| Formula | Space group | Case | Method | Remark | Result |
|---|---|---|---|---|---|
| amorphous indium gallium zinc oxide with an atomic ratio of In:Ga:Zn = 2:1:1 | - | Ga atom (bonded to 4 O; 3.83 Å from the defect) at an O vacancy holding one H (charge -1; as H on metal; the missing O was bonded to 4 In; nearest metals In at 1.9 Å, In at 2.4 Å, In at 2.7 Å, In at 2.9 Å and In at 3.5 Å) | HSE06 on r²SCAN geometries | such values missed their lab check; a learned potential made the glass; it may ionize in a larger cell; metals trap two of the electrons, and in HSE06 such forms are almost never as stable as charge +1 | ⁷¹Ga quadrupolar coupling constant C_Q 20.8 MHz |
| monoclinic (P21/c) Hf0.5Zr0.5O2 with Cd on 3.12% of the cation sites and compensating vacancies on 1.56% of the O sites | - | stress-free, one quasi-random Zr16Hf15CdO63 cell | HSE06 on r²SCAN+rVV10 geometries | not checked against measurements | top of the occupied states relative to that of the polar Pca2_1 phase, anion-aligned -0.08 eV; conduction-band offset relative to the polar Pca21 phase (anion-aligned) 0.32 eV |
| the gas-phase dissociative ionization e⁻ + MoO2EtCl → MoO2Et⁺ + Cl + 2 e⁻ | - | - | B2GP-PLYP-D3(BJ)//ωB97X-D3(BJ) | not checked against measurements | 0 K thermochemical threshold energy 12.45 eV |
| gaseous WCl2Br | - | name: bromodichlorotungsten | CCSD(T)//ωB97X-D3(BJ) | not checked against measurements; a ground state's spin is unsure | adiabatic ionization potential 8.15 eV |
| O vacancy with 2 La in place of Zr and Hf beside it near the interface of orthorhombic Hf0.5Zr0.5O2(100) on amorphous SiO2 | - | d = 0.7 Å from interface 1, in the o-Hf₀.₅Zr₀.₅O₂ region | hybrid DFT (HSE06) | one site in one model; shallow levels aren't counted | stable charge across the gap of orthorhombic Hf0.5Zr0.5O2 0.00 e |
| CH₃CH₂CH₂(ads) on HfN(100) with Hf/N termination | - | - | rev-vdW-DF2 | the program warned about an electronic state | adsorbate net charge from Bader charge analysis -0.65 e; adsorption-induced work function change at a coverage of one adsorbate per 1.03 nm² 0.18 eV; harmonic ν_max of the adsorbate 2993 1/cm |
| monoclinic Ga₂O₃ | - | complex of a substitutional N impurity at the O site and a substitutional N impurity at the O site, charge -1, spin 1/2, on the O site with 3 Ga at a mean 1.87 Å and the O site with 3 Ga at a mean 1.87 Å, about C2h symmetry, nucleus: Ga with 1 N at 1.85 Å and 3 O at 1.85 to 1.88 Å, 1.85 Å from the atom with the most spin, mean of 4 alike | hybrid DFT (HSE06) | this charge is never the stable one | ⁶⁹Ga nuclear quadrupole coupling eQV_zz/h -27.5 MHz; EFG asymmetry parameter η 0.59; net unpaired spin inside the atomic Voronoi polyhedron -0.001 electrons; local s-channel spin population (PAW-sphere projection) -0.004 electrons; spin-up minus spin-down p occupation in the atom's PAW sphere -0.004 electrons; atomic d spin population ρd (PAW sphere) 0.005 electrons |
| a-SiO₂ (4.1 OH/nm²) | - | B2H6 adsorbed, 1.45 nm² periodic slab, gas held at 10 Pa | transition-state theory on HSE06-D3(BJ)//r²SCAN+rVV10 | not checked against measurements; one patch of a glass that a learned potential made; the slab has a lower form | lg θeq for molecular adsorption at 250 °C, with no reactions considered -6.7 |
| perovskite SrTiO3 with 1 In for Ti and 1 interstitial H in 8 formula units | - | lowest arrangement found, stress-free, space group P1 | HSE06 on r²SCAN+rVV10 geometries | not checked against measurements | calculated bandgap 3.57 eV |
| InGaZnO₄ | P2/m, no. 10 | complex of a Zn-on-Ga antisite defect and a substitutional N impurity at the O site, Ga and Zn ordered in rows, charge +3, spin 1/2, on the O site with 1 Ga and 3 In at a mean 2.15 Å, about C1 symmetry, nucleus: O with 1 N at 1.34 Å, 1 Zn at 2.10 Å and 1 In at 2.32 Å, 1.34 Å from the atom with the most spin | hybrid DFT (HSE06) | - | spin-up minus spin-down p occupation in the atom's PAW sphere 0.137 electrons |
| Mo₃Al | Pm-3n, no. 223 | isolated [100] nanowire with a diameter of 0.79 nm, made, 16 atoms/cell, cell formula Al₄Mo₁₂ | RPBE on rescaled r²SCAN geometries | not checked against measurements | energy ΔE above the bulk crystalline phase (T = 0 K) 1.340 eV atom⁻¹; excess energy normalized by the nominal surface area at 0 K 2.75 J/m^2 |
| surface-hydroxylated anatase TiO₂(001) (4.7 OH_t/nm²) | - | C atom (in C4H13N2OTi; bonded to 3 H and N; one of 4 alike) of the adsorbed product of the step O-Ti(NMe2)3* + H2O → O-Ti(NMe2)2(OH)* + HNMe2 (earlier: Ti(NMe2)4 binds at O-H and loses NMe2 as HNMe2), adsorbed at a surface density of 0.78 × 10¹⁴ per cm² | HSE06 ΔSCF on r²SCAN+rVV10 geometries | not checked against measurements; the real surface's full reconstruction is left out; the product may have lower forms | C 1s core-level shift with respect to C bound to 3 H and N in gaseous Ti(NMe2)4 -0.08 eV |
| Co adatom on suspended graphene with a 5-7 tilt grain boundary (misorientation angle 21.8°) | - | - | HSE06+rVV10 on r²SCAN+rVV10 geometries | the same calculation in r2SCAN+rVV10 missed its lab check | E_bind at the most favourable binding site, free-atom reference, positive when bound 0.74 eV; ETS (through-sheet penetration, free atom = 0) 4.09 eV; most favorable site energy, adatom on the perfect sheet as reference -0.46 eV; energy of the penetration transition state referenced to the adatom on the pristine sheet 4.36 eV |
| Cl⁻ + Hf(GeH₃)Cl₂ dissociation channel of isolated Hf(GeH₃)Cl₃⁻ | - | - | ωB97M-V//ωB97X-D3(BJ) | not checked against measurements | E_diss at 0 K 3.25 eV |
| amorphous indium gallium zinc oxide with an atomic ratio of In:Ga:Zn = 1:2:1 | - | O atom (bonded to 1 In, 2 Ga and 1 Zn at 1.86 to 2.37 Å), melt-quench model no. 3, without defects | LAK on r²SCAN geometries | such values missed their lab check; a learned potential made the glass | ¹⁷O quadrupole coupling constant (C_Q) 4.06 MHz |
| AlN (wurtzite), Ca content 16.7% and Si content 16.7% of cation sites | - | (0001) monodomain film, in-plane biaxial strain -3%, a single quasi-random Al₃₂Ca₈Si₈N₄₈ configuration | r²SCAN+rVV10 | - | clamped-ion elastic stiffness C33 478 GPa |
| (-111)-oriented monoclinic HfO₂ after surface hydroxylation (2.3 × 10¹⁴ terminal and 2.3 × 10¹⁴ bridging OH groups/cm²) | - | C atom (bonded to O and Mo, and to O of the surface) of intact adsorbed Mo(CO)6, adsorbed at a surface density of 0.76 × 10¹⁴ per cm² | r²SCAN on r²SCAN+rVV10 geometries | a bond of the surface opens; less sure, as electrons probably drifted into a level that the hole pulls down | atoms-in-molecules (AIM) charge on C with the core vacancy present and its charge counted 0.38 e; adsorbate Bader electron gain in the core-hole state (overstates charge transfer) 0.71 |
| reaction Ru(CH2CHCHCH2)(PhEt)* → Ru(cyclo[C(CHCH3)CHCHCHCHCH])(CH2CHCHCH2)* + H* on Ru(0001) precovered with 7.5 H per nm² | - | 1.59 nm² cell, PhEt: ethylbenzene | harmonic transition-state theory on RPBE//rev-vdW-DF2 | may be too fast, as any rise to the separated fragments isn't counted | log10(kf/s⁻¹) at 200 °C 7.6; log10(kf/s⁻¹) at 300 °C 8.5; log10(kf/s⁻¹) at 400 °C 9.1; log10 of the probability of reaction per impinging gas molecule at 300 °C, provided the layer does not block it -7.5 |
| amorphous indium gallium zinc oxide with an atomic ratio of In:Ga:Zn = 4:2:3 | - | O atom (bonded to 1 Ga and 2 Zn; 3.77 Å from the defect) at interstitial H (charge +1; as a hydroxyl; nearest metals In at 2.6 Å, In at 2.7 Å, Zn at 2.9 Å, In at 3.2 Å and In at 3.3 Å) | HSE06 on r²SCAN geometries | such values missed their lab check; a learned potential made the glass | ¹⁷O quadrupole coupling constant (C_Q) 4.55 MHz |
| gas-phase ion-pair formation e⁻ + AlH3(SMe2) → AlH3⁻ + Me2S⁺ + e⁻ | - | - | ωB97M-V//ωB97X-D3(BJ) | not checked against measurements | 0 K thermochemical threshold energy 9.18 eV |
| diamond (C) | - | Al interstitial, μi = μi(pure element) for every species | hybrid DFT (HSE06) | a lower state may be missing; not checked against measurements | defect formation energy of the +3 charge state for EF at the valence band edge 13.51 eV; defect formation energy of the +2 charge state for EF at the valence band edge 14.15 eV; defect formation energy of the +1 charge state for EF at the valence band edge 15.73 eV; defect formation energy of the 0 charge state for EF at the valence band edge 17.70 eV |
| clean copper (111) surface | - | inhibitor layer of butyltrihydroxysilane (bound by Si(nBu)(OH)3 → SiC4H11O3* + ½ H2), slab cell with a surface area of 1.48 nm² | optB88-vdW//r²SCAN+rVV10 | r2SCAN+rVV10 missed its lab check on layers' densities and losses | maximum coverage before sites run out or added molecules gain over 0.5 eV less than the first 5.4 molecules per nm² |
| alpha-Al2O3 | R-3c | C on Al's site next to a vacancy of Al, charge +3, spin 5/2, about C1 symmetry | PBEsol on HSE06 geometries | - | combined contribution of all aluminum atoms to the net spin magnetisation -0.04 electrons; combined contribution of all carbon atoms to the net spin magnetisation 0.00 electrons; combined contribution of all oxygen atoms to the net spin magnetisation 5.04 electrons |
| the reaction MoO(OH)Cl2* → MoOCl2* + OH* on Si-terminated Mo3Si(110) | - | - | optB88-vdW//rev-vdW-DF2 | the same calculation in rev-vdW-DF2 missed its lab check | intrinsic activation energy of the surface step, from the adsorbed reactant 0.41 eV |
| gas-phase electron-impact dissociative ionization FeOBr₂ + e⁻ → O⁺ + FeBr₂ + 2e⁻ | - | - | PBE0-D3(BJ)//ωB97X-D3(BJ) | not checked against measurements; the double hybrid and the other functionals disagree | 0 K thermochemical threshold energy 16.03 eV |
| Si-I | - | complex of C at a substitutional site and Au at a substitutional site, charge 0, spin 1/2, about Cs symmetry, nucleus: Si with 4 Si at 2.35 to 2.37 Å, 3.88 Å from the atom with the most spin, mean of 2 alike | PBEsol on HSE06 geometries | - | net unpaired spin inside the atomic Voronoi polyhedron 0.034 electrons |
| bare TiN(100) | - | reaction TiCl4 → TiCl3* + Cl* at a full inhibitor layer of acetylacetone (enol) (bound by Hacac → C5H7O2* + ½ H2; 3.4 per nm²), less one molecule per cell,, 1.78 nm² cell, gas at 10 Pa | transition-state theory on r²SCAN+rVV10 | not checked against measurements; from a constrained structure, not a true saddle; the adsorbed precursor is ionized, so this holds only at about one per cell; the rate leaves out the wait in a deeper state, so may be far too fast; the top may be a constrained point on the way into the layer; with estimated vibrations | log10 of the site-normalised net rate (s⁻¹) at 150 °C, parallel reactions not considered 4.3; log10 of the site-normalised net rate (s⁻¹) at 250 °C, parallel reactions not considered 4.2; log10 of the site-normalised net rate (s⁻¹) at 350 °C, parallel reactions not considered 4.2 |
| (010) 180° DW in polar Pca21-phase ZrO₂ | - | with the tetragonal pattern reversed and the polar layers in register, which is locally Pbca | LDA on r²SCAN+rVV10 geometries | not checked against measurements | domain wall formation energy per unit area -26.7 mJ/m²; collective domain-wall motion barrier (one step, O crossing the cation plane) 198.1 mJ/m² |
| Mg adatom on a free-standing 1T-SnS₂ monolayer with a nearest-neighbour S divacancy across the layer, one vacancy in the top and one in the bottom face | - | as-landed position, N_sheet = 46 with PBC | HSE06+rVV10 on r²SCAN+rVV10 geometries | - | highest occupied level relative to vacuum on the atom side -5.99 eV; lowest unoccupied molecular orbital (LUMO) energy with respect to the vacuum on the atom's side of the sheet -4.49 eV |
| single F-for-O substitution in an amorphous oxide with cation composition In:Ga:Zn = 1:3:6 | - | mean over sites, Fermi level at the conduction band minimum, against ½F₂ and ½O₂ | DD-PBE0 | a learned potential made the glass; not checked against measurements; some of its traps are shallow in r2SCAN, and may ionise in a larger cell | E^f (q = -1) 0.06 eV |
| OH⁻ + WF₃ fragmentation channel in DEA to gaseous WF₃(OH) | - | - | CCSD(T)//ωB97X-D3(BJ) | not checked against measurements; a ground state's spin is unsure | 0 K thermochemical threshold energy 2.82 eV |
| free-standing Hf₀.₅Zr₀.₅O₂ slab (parent phase: polar orthorhombic Pca21, orientation: (111), cation layers: 5) | - | polarization along the c axis, alternating Hf/Zr layers, OH⁻ added to the positive side and H⁺ to the negative side, 1 of each per 45 Å² surface cell | one-shot HSE06 on r²SCAN+rVV10 orbitals and geometries | not checked against measurements; sensitive to the arrangement of H; the k-mesh can miss a band edge | IE (positive polar face) 7.34 eV; ionization energy (IE) at the face with negative polarization charge 6.79 eV; electron affinity (positive polarization face) 1.95 eV; electron affinity of the negative polar surface 1.41 eV; calculated bandgap (counting any surface states) 5.38 eV |